* TiPtAg (#129): r2SCAN meta-GGA (remark: without LO-TO splitting) ω_max(Γ) 258 cm-1